First-principles data

FeN2 [Pnnm, #58], (010) face, top layer N, then Fe; r2SCAN; isotropic surface stress f (tensile positive) -3.3 N/m
CeRh2P2 [P4/nmm, #129], (100) face, top layer CeRh2P2, then CeRh2P2; r2SCAN; isotropic surface stress f (tensile positive) 2.1 N/m
YMgInTe3 [Cmcm, #63], (130) face, top layer Mg, then In; r2SCAN+rVV10; isotropic surface stress f (tensile positive) 0.2 N/m
Cd4BeS5 [I-4], (210) surface, ending in S over Cd4BeS3; r2SCAN; isotropic surface stress f (tensile positive) 0.1 N/m